DFT results

When PdSiS (Pca21) is calculated with MACE-MPA-0 (machine-learned potential), the minimum optical phonon frequency ω_min at the Γ point (imaginary modes negative) is 84.15 cm^-1. We ran PET-OMat-S (machine-learned potential) on Sc2CrNi9 (P4/mmm, #123) and found that its minimum optical phonon frequency ω_min at the Γ point (imaginary modes negative) is 93.33 cm^-1. When ordered Ta0.5Nb0.5W (Fm-3m, #225) is calculated with PBEsol, the minimum optical phonon frequency ω_min at the Γ point (imaginary modes negative) is 159.3 cm^-1. When Ga4Al3SbAs6 (R3m, #160) is calculated with SevenNet-l3i5+D3(BJ) (machine-learned potential), the minimum optical phonon frequency ω_min at the Γ point (imaginary modes negative) is 29.55 cm^-1. When ZrCu4Cd (F-43m) is calculated with HSE06, the minimum optical phonon frequency ω_min at the Γ point (imaginary modes negative) is 109.2 cm^-1. When Mg3Pb4S7 (R-3m) is calculated with PET-MAD-S 1.6 (machine-learned potential), the minimum optical phonon frequency ω_min at the Γ point (imaginary modes negative) is 30.63 cm^-1. When Mg2TiAl (P4/mmm, #123) is calculated with MACE-MPA-0 (machine-learned potential), the minimum optical phonon frequency ω_min at the Γ point (imaginary modes negative) is 186.3 cm^-1. When Li2CsAsI6 (R-3, #148) is calculated with MACE-MPA-0 (machine-learned potential), the minimum optical phonon frequency ω_min at the Γ point (imaginary modes negative) is 24.79 cm^-1. When C2H8N4O3 (P21/c) (at 1 GPa) is calculated with rVV10, the minimum optical phonon frequency ω_min at the Γ point (imaginary modes negative) is 57.51 cm^-1. We ran HSE06 on Au2In2SnSb (R3m, #160) and found that its minimum optical phonon frequency ω_min at the Γ point (imaginary modes negative) is 33.23 cm^-1. When Mg4As2N (I4/mmm, #139) is calculated with PET-OMat-S (machine-learned potential), the minimum optical phonon frequency ω_min at the Γ point (imaginary modes negative) is 91.69 cm^-1. We ran PET-OMat-S (machine-learned potential) on VFeCoPt (Pmmm) and found that its minimum optical phonon frequency ω_min at the Γ point (imaginary modes negative) is 116.6 cm^-1. We ran PET-OMat-S (machine-learned potential) on NbW2Mo4 (I4mm, #107) and found that its minimum optical phonon frequency ω_min at the Γ point (imaginary modes negative) is 81.39 cm^-1. We ran PBEsol on Na2UO4 (sodium monouranate) (Pbam, #55) and found that its minimum optical phonon frequency ω_min at the Γ point (imaginary modes negative) is 55.68 cm^-1, its relative permittivity εr (electronic contribution, averaged over directions) is 3.833 and its long-wavelength refractive index n∞ averaged over polarisation directions is 1.958. When Si3CSe8 (C2, #5) is calculated with vdW-DF2, the minimum optical phonon frequency ω_min at the Γ point (imaginary modes negative) is 31.24 cm^-1. When BaYSe2H (P4/mmm, #123) is calculated with PET-MAD-S 1.6+D3(BJ) (machine-learned potential), the minimum optical phonon frequency ω_min at the Γ point (imaginary modes negative) is 21.40 cm^-1.